[GGA-PBEsol] SnWO5 (space group Pmn21, No. 31), -1.5% biaxial strain in the (010) plane: strain energy per atom = 8.566 meV per atom, average in-plane stress (tensile positive) = -6.337 GPa